formula; symmetry; system; method; remark; result
Ni2Al3; P-3m1; (0001) surface, outer planes as cut: Ni/Al/Ni/Al at depths of 0.0/0.7/1.4/2.4 Å, axes: 4.0 × 4.0 × 4.9 Å; rev-vdW-DF2; not checked against measurements; "surface energy (at mid-range chemical potentials) 2.90 J m⁻²; surface energy (Al-poor limit) 2.65 J m⁻²; surface energy (Al-rich limit) 3.14 J m⁻²"
bare Cu2O(111) surface; -; ordered monolayer of C6H6O (R-OH → RO* + H*, R = phenyl, H* on a surface anion), molecules packed at 4.84 per nm², 3 to a cell; optB88-vdW on rev-vdW-DF2 geometries; "not checked against measurements; a non-stoichiometric surface may be more stable; not every molecule is bonded to the surface; protons moved, so the layer isn't quite the equation's product; includes a rearrangement of the surface"; energy change per molecule on reaction of the gas with the uncoated surface (negative if energy is released) -1.40 eV
cerium-doped ZrO2 in the polar Pca2_1 phase, Ce on 6.25% of cation sites; -; in-plane lattice fixed to the polar phase's (111) plane at 0% biaxial strain, most stable orientation of this phase, one Zr30Ce2O64 special quasirandom structure; HSE06 on r2SCAN+rVV10 geometries; not checked against measurements; calculated electronic band gap (counting any defect levels) 3.97 eV
aqueous conversion of [Co(H3SiO4)2(H2O)4] (octahedral, quartet, ligand bound by 2 O, protonated at O ×6) to [Co(H3SiO4)2(H2O)3] (trigonal bipyramidal, quartet, ligand bound by 2 O, protonated at O ×6); -; "balanced by liquid water; ligand, in any protonation state: silicate"; ωB97M-V/SMD//B3LYP-D4 with no outer waters; not checked against measurements; standard free energy change ΔG° at 25 °C 4.3 kJ/mol
second transition state in the aqueous cleavage of the Si-P bond of SiH2(OH)-PH2 (a cluster model of phosphorus-doped silicon) by OH⁻; -; "3 further explicit waters, etchant at 1 mol/L, associative path; at this point: Si-P breaks"; ωB97M-V/SMD//B3LYP-D4; -; "Wiberg bond index of the Si–P bond to the leaving group 0.32; net atomic charge of the silicon centre from intrinsic atomic orbitals 1.27 e; intrinsic atomic orbital (IAO) charge of the departing phosphorus -0.65 e"
reactant complex of the gas-phase reaction Hf(CH3O)3Cp + SiH3OH → Hf(OSiH3)(CH3O)2Cp + CH3OH; -; "singlet; second reactant: a molecular model of a lone silanol, in its smallest model; surface modeled: silica"; PBE0-D3(BJ)//ωB97X-D3(BJ); not checked against measurements; H_rel (298 K, separated reactants as zero) -46.7 kJ/mol
Si(100)-(2×1):F with one F per dimer atom; -; "etch step (*Si)2SnF2 + HF(g) → (*Si)SnF3 + *SiH (HF breaking the Sn-Si back bond; once the site has reacted with 1 F2; Sn in place of the reacting Si atom), 1.18 nm² surface cell"; transition-state theory on r2SCAN+rVV10; this method missed its lab check on barriers; "decadic logarithm of the barrier-crossing frequency per vacant site in s⁻¹ from the gas at 1 Torr and 25 °C -13.6; decadic logarithm of the barrier-crossing frequency per vacant site in s⁻¹ from the gas at 1 Torr and 250 °C -6.5; decadic logarithm of the barrier-crossing frequency per vacant site in s⁻¹ from the gas at 1 Torr and 600 °C -2.6; log₁₀ of the surface reaction rate constant k (s⁻¹) from the adsorbed state at 25 °C -11.2; log₁₀ of the surface reaction rate constant k (s⁻¹) from the adsorbed state at 250 °C -1.1; log₁₀ of the surface reaction rate constant k (s⁻¹) from the adsorbed state at 600 °C 4.3"
hydroxylated monoclinic HfO2(-111), with 2.3 terminal OH and 2.3 bridging OH per nm²; -; etch step *Hf + *OH + HI(g) → *Hf-I + H2O(g) (HI turning OH into H2O), 1.31 nm² cell; RPBE//r2SCAN+rVV10; "not checked against measurements; no saddle was found; the barrier from the intact adsorbed state is unknown"; overall energy barrier, desorption included (largest energy rise from any state to any later state) 0.48 eV
bare TiN(100) surface; -; "tricarbonyl(trimethylenemethane)ruthenium adsorbed on a full inhibitor layer of acetic acid (bound by AcOH → C2H3O2* + ½ H2; 5.6 per nm²), 1.78 nm² supercell"; rev-vdW-DF2//r2SCAN+rVV10; not checked against measurements; energy of molecular adsorption, with negative values meaning bound -0.39 eV
silicon-doped Hf0.5Zr0.5O2 in the polar Pca2_1 phase, Si on 6.25% of cation sites; -; (111) film, 0% biaxial strain, one Hf15Zr15Si2O64 SQS; PBEsol; not checked against measurements; "⟨ε^S⟩, static relative permittivity 25.9; static dielectric constant normal to the film at fixed strain 26.6; mean high-frequency relative permittivity 5.20; static dielectric constant along the long a axis at fixed strain 19.8; static dielectric constant along b at fixed strain 28.7; κ along the polar axis c (static, fixed strain) 29.0"
wurtzite GaN; P63mc; Ir on Ga's site; G0W0 from r2SCAN + r2SCAN relaxation energies; "spin-orbit coupling matters here, and is left out; less sure for a partly filled d or f shell; the host's gap may be too narrow; not converged with the cell's size; not checked against measurements"; (2+/+) charge transition level above the VBM 1.43 eV
unsupported (0001) slab of corundum-type α-Al2O3 (space group R-3c) containing 8 cation layers; -; indexing cell: 4.8 × 4.8 × 13.0 Å, in-plane lattice: relaxed, reference area: as cut, surfaces: bare; r2SCAN+rVV10; not checked against measurements; "average bond length of 3-fold coordinated surface O 1.80 Å; average Bader charge of surface O_3c -1.65 e"
clean Ru(0001); -; "reaction HfCp2Cl2 → C10H9Cl2Hf* + H* (by C-H scission; HfCp2Cl2 = dichlorobis(cyclopentadienyl)hafnium) at a full inhibitor layer of butanethiol (bound by BuSH → C4H9S* + ½ H2; 5.7 per nm²), less one molecule per cell,, A = 1.57 nm², P = 10 Pa"; transition-state theory on rev-vdW-DF2//r2SCAN+rVV10; "not checked against measurements; an unconfirmed saddle; with estimated vibrations"; "Arrhenius activation energy of the surface reaction starting from the adsorbed state at 250 °C 1.49 eV; log10 k_fwd (k_fwd in s⁻¹, adsorbed reactant) at 250 °C -2.2; log10 of the rate constant of the reverse reaction in s⁻¹ at 250 °C 10.1; log10 of the reactive sticking coefficient at 250 °C -15.7"
non-crystalline SiO2 carrying 4.1 Si-CH3 moieties per nm²; -; etch step (*O)3Si(CH3) + HF(g) → (*O)2SiF(CH3) + *OH (HF breaking the Si-O back bond), scission of the 1.66 Å bond at the Si with starting bonds Si-O 1.61, 1.64, 1.66 Å and Si-C 1.84 Å, in-plane cell area 1.45 nm²; HSE06-D3(BJ)//r2SCAN+rVV10; "not checked against measurements; one patch of a glass that a learned potential made; one site of one small amorphous model"; "binding energy of the reactant to the surface (negative if bound) -0.40 eV; E(product) − E(separated reactants) at the best site found -1.81 eV"
orthorhombic RhSe2; No. 62; structure optimized with r2SCAN, axes chosen so that a > c > b; r2SCAN; it has a gap, or nearly one, in some functional, so may be no metal; G/A (ballistic) across (111) 0.0477 ×10¹⁵ S/m²
non-crystalline Si3N4 with 4.3 surface NH2 and 4.3 surface NH per square nanometer; -; "reaction C5H7O2* + H2 → Hacac + H* at a full inhibitor layer of acetylacetone (enol) (bound by Hacac + NH2* → C5H7O2* + NH3; 3.4 per nm²), 1.16 nm² supercell"; optB88-vdW//r2SCAN+rVV10; "r2SCAN+rVV10 missed its lab check on layers' densities and losses; its edge-sharing tetrahedra may be unusually reactive; one patch of a glass that a learned potential made; the slab has a lower form"; "reaction energy from the separated reactants to the adsorbed products 0.23 eV; reaction energy to the fully separated products, referenced to the separated reactants 1.07 eV; desorption energy E_des of the gas-phase product 0.84 eV"
clean Ir(111); -; "Ru atom (in C5H5Ru; bonded to 5 C, and to 3 Ir of the surface) of the adsorbed product of the step RuCp2 → Ru(C5H5)* + C5H5*, surface coverage 0.98 nm⁻²"; RPBE ΔSCF on r2SCAN+rVV10 geometries; "not checked against measurements; the product may have lower forms; less sure for a transition metal in a compound"; core-level Ru 3d5/2 binding-energy shift (relative to Ru bonded to 10 C in gaseous RuCp2, after adding the adsorbate-free surface's work function) -0.61 eV
4H-SiC(0001), with one H on each top Si atom; -; "etch step (*C)SiH3 + H(g) → *C• + SiH4(g) (H• breaking the last Si-C back bond, from the Si side; once the site has reacted with 2 H2), 0.98 nm² cell"; rev-vdW-DF2//r2SCAN+rVV10; "r2SCAN+rVV10 missed its lab check on barriers; a lower path may exist; on the hexagonally stacked one of this polytype's two terraces; other bonds change too; semilocal DFT tends to lower or remove radicals' barriers"; "barrier height ΔE‡ above the adsorbed pre-reaction complex -0.03 eV; ETS (relative to separated reactants) -0.11 eV; overall activation energy (maximum energy rise from any state to any later state, desorption included) 0.28 eV"
gas-phase dissociative ionization e⁻ + SiMe3(NHMe) → SiMe3⁺ + NHMe + 2 e⁻; -; -; r2SCAN-D4//ωB97X-D3(BJ); not checked against measurements; thermodynamic energy threshold E_thr at 0 K 10.29 eV
SiH4* dissociation to SiH3* + H* over Cl-precovered (7.3 nm⁻²), Si-terminated C54-TiSi2(111); -; surface cell area 1.36 nm²; harmonic transition-state theory on r2SCAN+rVV10//rev-vdW-DF2; "the same calculation in rev-vdW-DF2 missed its lab check on clean surfaces' barriers; the layer has a lower arrangement that the search missed; the surface itself rearranges; counts from the reactant's rearranged layer; the top may be too high, as its layer is in a higher form than the reactant's; may include a further rebuilding of the surface; any barrier to entering the layer is left out"; log10 of the reactive sticking coefficient at 300 °C, neglecting site blocking by the layer -5.9
gas-phase ion-pair process e⁻ + Rh(CO)(NO) → Rh(CO)⁺ + NO⁻ + e⁻; -; -; ωB97M-V//ωB97X-D3(BJ); "not checked against measurements; unsure, as CCSD(T) disagrees"; thermodynamic energy threshold E_thr at 0 K 9.33 eV
low-density a-InGaZnO4 (ρ = 4.75 g/cm³); -; "O atom (bonded to 2 Ga and 1 Zn; 2.91 Å from the defect) at an O vacancy holding one H (charge -1; as H on metal; the missing O was bonded to 2 In and 1 Zn; nearest metals In at 2.1 Å, In at 2.1 Å, Zn at 2.2 Å, Zn at 2.7 Å and Zn at 3.6 Å)"; HSE06 on r2SCAN geometries; "such values missed their lab check; a learned potential made the glass; metals trap two of the electrons, and in HSE06 such forms are almost never as stable as charge +1"; ¹⁷O QCC (C_Q) -4.26 MHz
AlN; No. 186; ordered Mn-for-Al substitution (1 per 8 Al sites), wurtzite, charge-neutral Al7MnN8 supercell, space group P3m1, (10-10)[-12-10] shear, other stress components relaxed; r2SCAN; -; "normal strain εn across the shear plane at γ = 21% 2.7 %; normal strain εn across the shear plane at γ = 21.9% 2.8 %; normal strain εn across the shear plane at γ = 22.8% 2.9 %; normal strain εn across the shear plane at γ = 24.5% 2.9 %"
CHC adlayer on the Si-terminated TaSi2(10-12) surface; -; surface cell area 1.53 nm²; optB88-vdW//rev-vdW-DF2; "not checked against measurements; the surface itself rearranges; lies above a mixture of thinner and denser layers in rev-vdW-DF2"; "average formation energy per adsorbed species at 7.9 per square nanometre, relative to CH4 and H2 in the gas phase 2.97 eV; average formation energy per adsorbed species at 9.8 per square nanometre, relative to CH4 and H2 in the gas phase 3.15 eV; average formation energy per adsorbed species at 10.5 per square nanometre, relative to CH4 and H2 in the gas phase 3.25 eV"